According to transition-state theory on optB88-vdW//r2SCAN+rVV10, the reaction MoCl5 → MoCl4* + Cl* at a full inhibitor layer of octylphosphonic acid (bound by OctPO3H2 → PC8H18O3* + ½ H2; 5.0 per nm²) on bare (100) face of TiN (1.78 nm² slab cell, gas phase at 10 Pa) (remark: not checked against measurements; a product has no bond to the surface, and might desorb; an unconfirmed saddle; the adsorbed precursor is ionized, so this holds only at about one per cell; the product can fall back, so it assumes a further step that takes 1 s; with estimated vibrations) has a log10 of the site-normalised net rate (s⁻¹) at 250 °C, parallel reactions not considered of -3.7, a log10 of the site-normalised net rate (s⁻¹) at 400 °C, parallel reactions not considered of -3.5 and a log10 of the site-normalised net rate (s⁻¹) at 550 °C, parallel reactions not considered of -5.0.
According to transition-state theory on r2SCAN+rVV10, the reaction [C6H5O]* + Hf(NMe2)4 → NMe2* + [C6H5O]Hf(NMe2)3* (Hf(NMe2)4 = tetrakis(dimethylamido)hafnium) at a full inhibitor layer of phenol (bound by phenol → C6H5O* + ½ H2; 2.5 per nm²), less one molecule per cell, on Ru(0001) (clean surface) (1.57 nm² slab cell, gas phase at 10 Pa) (remark: not checked against measurements; an unconfirmed saddle; with estimated vibrations) has a log10 of the site-normalised net rate (s⁻¹) at 150 °C, parallel reactions not considered of -1.9, a log10 of the site-normalised net rate (s⁻¹) at 250 °C, parallel reactions not considered of -2.8 and a log10 of the site-normalised net rate (s⁻¹) at 350 °C, parallel reactions not considered of -3.4.
At the transition-state theory on rev-vdW-DF2//r2SCAN+rVV10 level, the reaction O-H* + Hf(MeCp)2Me(OMe) → O-Hf(MeCp)2(OMe)* + CH4 (Hf(MeCp)2Me(OMe) = methoxo(methyl)bis(methylcyclopentadienyl)hafnium) on (101) face of α-cristobalite (SiO2) bearing 4.9 single silanol groups per square nanometer (1.63 nm² slab cell, gas phase at 10 Pa) (remark: this method missed its lab check on sticking probabilities; an upper limit; with estimated vibrations) shows a log10 of the site-normalised net rate (s⁻¹) at 150 °C, parallel reactions not considered of -4.0, a log10 of the site-normalised net rate (s⁻¹) at 250 °C, parallel reactions not considered of -4.2, a log10 of the site-normalised net rate (s⁻¹) at 350 °C, parallel reactions not considered of -4.3 and a log10 of the site-normalised net rate (s⁻¹) at 450 °C, parallel reactions not considered of -4.4.
According to transition-state theory on ωB97M-V//r2SCAN+rVV10, the reaction N-H* + HfCp(NMe2)3 → N-Hf(C5H5)(NMe2)2* + HNMe2 (HfCp(NMe2)3 = (cyclopentadienyl)tris(dimethylamido)hafnium) on β-Si3N4(0001) functionalized with Si-H (6.0 nm⁻²) and NH (6.0 nm⁻²) (1.50 nm² slab cell, gas phase at 10 Pa) (remark: r2SCAN+rVV10 missed its lab check on sticking probabilities) has a log10 of the site-normalised net rate (s⁻¹) at 150 °C, parallel reactions not considered of -14.6, a log10 of the site-normalised net rate (s⁻¹) at 250 °C, parallel reactions not considered of -12.9, a log10 of the site-normalised net rate (s⁻¹) at 350 °C, parallel reactions not considered of -11.7 and a log10 of the site-normalised net rate (s⁻¹) at 450 °C, parallel reactions not considered of -10.8.
According to transition-state theory on HSE06-D3(BJ)//r2SCAN+rVV10, the reaction O-H* + Ru(tmm)(CO)3 → O-Ru(CO)3(tmm·H)* (Ru(tmm)(CO)3 = tricarbonyl(trimethylenemethane)ruthenium) at a full inhibitor layer of butylphosphonic acid (bound by BuPO3H2 + OH* → PC4H10O3* + H2O; 3.4 per nm²), less one molecule per cell, on amorphous MoO3 with 4.1 OH per nm² (a model of molybdenum's native oxide) (1.46 nm² cell, gas at 10 Pa) (remark: not checked against measurements; a structure isn't fully relaxed; from a constrained structure, not a true saddle; one patch of a glass that a learned potential made; the product can fall back, so it assumes a further step that takes 1 s; the reference layer relaxed to a lower form; with estimated vibrations) has a log10 of the site-normalised net rate (s⁻¹) at 150 °C, parallel reactions not considered of -27.0, a log10 of the site-normalised net rate (s⁻¹) at 250 °C, parallel reactions not considered of -24.4 and a log10 of the site-normalised net rate (s⁻¹) at 350 °C, parallel reactions not considered of -22.6.
At the transition-state theory on r2SCAN+rVV10 level, the reaction MoF6 → MoF4* + F* + F* at a full inhibitor layer of butylphosphonic acid (bound by BuPO3H2 → PC4H10O3* + ½ H2; 5.9 per nm²), less one molecule per cell, on Mo(110) (clean surface) (1.54 nm² slab cell, gas phase at 10 Pa) (remark: not checked against measurements; each molecule is taken to wait as the bound ion; from a constrained structure, not a true saddle; its electronic state is in doubt; other bonds change too; the adsorbed precursor is ionized, so this holds only at about one per cell; the final products' energy is unknown; the reference layer relaxed to a lower form; the top may be a constrained point on the way into the layer; with estimated vibrations) shows a log10 of the site-normalised net rate (s⁻¹) at 250 °C, parallel reactions not considered of -12.6, a log10 of the site-normalised net rate (s⁻¹) at 400 °C, parallel reactions not considered of -7.0 and a log10 of the site-normalised net rate (s⁻¹) at 550 °C, parallel reactions not considered of -3.5.
According to transition-state theory on rev-vdW-DF2//r2SCAN+rVV10, the reaction O-H* + GaMe3 → O-GaMe2* + CH4 (GaMe3 = trimethylgallium) at a full inhibitor layer of (dimethylamino)trimethylsilane (bound by SiMe3(NMe2) + H* → SiC3H9* + C2H7N; 2.5 per nm²), less one molecule per cell, on amorphous HfO2 with 6.7 OH per nm² (1.19 nm² cell, gas at 10 Pa) (remark: not checked against measurements; one patch of a glass that a learned potential made; with estimated vibrations) has a log10 of the site-normalised net rate (s⁻¹) at 150 °C, parallel reactions not considered of 3.7, a log10 of the site-normalised net rate (s⁻¹) at 250 °C, parallel reactions not considered of 2.6 and a log10 of the site-normalised net rate (s⁻¹) at 350 °C, parallel reactions not considered of 1.9.
According to transition-state theory on rev-vdW-DF2//r2SCAN+rVV10, the reaction [C4H9S]* + HfCl4 → Cl* + [C4H9S]HfCl3 at a full inhibitor layer of butanethiol (bound by BuSH → C4H9S* + ½ H2; 5.9 per nm²) on Cu(100) (clean surface) (1.01 nm² slab cell, gas phase at 10 Pa) (remark: not checked against measurements; a higher saddle may lie on the way; from a constrained structure, not a true saddle; the true top may be higher; with estimated vibrations) has a log10 of the site-normalised net rate (s⁻¹) at 150 °C, parallel reactions not considered of -25.8, a log10 of the site-normalised net rate (s⁻¹) at 250 °C, parallel reactions not considered of -20.8 and a log10 of the site-normalised net rate (s⁻¹) at 350 °C, parallel reactions not considered of -17.4.
At the transition-state theory on r2SCAN+rVV10 level, the reaction Ru(EtCp)(NC4H4) → C11H12NRu* + H* (by C-H scission; Ru(EtCp)(NC4H4) = (ethylcyclopentadienyl)(pyrrolyl)ruthenium) on bare Co(0001) (0.84 nm² cell, gas at 10 Pa) (remark: this method missed its lab check on sticking probabilities; a higher saddle may lie on the way; assumes that the H is carried off; crowded by its periodic images; the adsorbed molecule has a nearly broken bond) shows a log10 of the site-normalised net rate (s⁻¹) at 150 °C, parallel reactions not considered of -0.8, a log10 of the site-normalised net rate (s⁻¹) at 250 °C, parallel reactions not considered of 1.9 and a log10 of the site-normalised net rate (s⁻¹) at 350 °C, parallel reactions not considered of 3.5.
According to transition-state theory on r2SCAN+rVV10, the reaction O-[C3H9Si]* + MoCl5 → O-MoCl4* + [C3H9Si]Cl at a full inhibitor layer of (dimethylamino)trimethylsilane (bound by SiMe3(NMe2) + H* → SiC3H9* + C2H7N; 2.8 per nm²) on hydroxylated wurtzite ZnO(0001), with 5.6 bridging OH per nm² (1.44 nm² cell, gas at 10 Pa) (remark: not checked against measurements; a surface atom is drawn up, over an unknown barrier; from a constrained structure, not a true saddle; may be too low, as electrons probably enter the slab's coarsely sampled conduction band; other bonds change too; the polar slab has an unscreened field; the top may be a constrained point on the way into the layer; with estimated vibrations) has a log10 of the site-normalised net rate (s⁻¹) at 250 °C, parallel reactions not considered of -9.4, a log10 of the site-normalised net rate (s⁻¹) at 400 °C, parallel reactions not considered of -7.6 and a log10 of the site-normalised net rate (s⁻¹) at 550 °C, parallel reactions not considered of -6.5.
According to transition-state theory on HSE06-D3(BJ)//r2SCAN+rVV10, the reaction C4H10O3P* + H2O → BuPO3H2 + OH* at a full inhibitor layer of butylphosphonic acid (bound by BuPO3H2 + OH* → PC4H10O3* + H2O; 5.4 per nm²) on a-Al2O3 slab with 7.2 surface OH per nm² (1.11 nm² slab cell, gas phase at 10 Pa) (remark: r2SCAN+rVV10 missed its lab check on layers' densities and losses; an upper limit; one patch of a glass that a learned potential made; other bonds change too; the loss may only thin the layer; the reference surface relaxed to a lower form; the slab has a lower form) has a log10 of the site-normalised net rate (s⁻¹) at 150 °C, parallel reactions not considered of -9.9, a log10 of the site-normalised net rate (s⁻¹) at 250 °C, parallel reactions not considered of -7.0, a log10 of the site-normalised net rate (s⁻¹) at 350 °C, parallel reactions not considered of -5.8 and a log10 of the site-normalised net rate (s⁻¹) at 450 °C, parallel reactions not considered of -5.0.
At the transition-state theory on r2SCAN+rVV10 level, the reaction Mo(NtBu)2(NMe2)* + H2 → MoH(NtBu)(NHtBu)(NMe2)* on Cu2O(100) with 5.6 bridging OH per nm² (a model of copper's native oxide), carrying the product of O-H* + Mo(NtBu)2(NMe2)2 → O-Mo(NtBu)2(NMe2)* + HNMe2 (1.43 nm² cell, gas at 10 Pa) (remark: not checked against measurements; a higher saddle may lie on the way; the product can fall back, so it assumes a further step that takes 1 s; with estimated vibrations) shows a log10 of the site-normalised net rate (s⁻¹) at 150 °C, parallel reactions not considered of -14.2, a log10 of the site-normalised net rate (s⁻¹) at 250 °C, parallel reactions not considered of -13.7, a log10 of the site-normalised net rate (s⁻¹) at 350 °C, parallel reactions not considered of -13.4 and a log10 of the site-normalised net rate (s⁻¹) at 450 °C, parallel reactions not considered of -13.2.